{"formula": "Nb4As3P", "sg": "C2", "xc": "vdW-DF3-opt1", "remark": "doubtful: it includes the strain energy of another functional's geometry", "mixing enthalpy with respect to I41md NbAs and I41md NbP [meV atom⁻¹]": 10.74}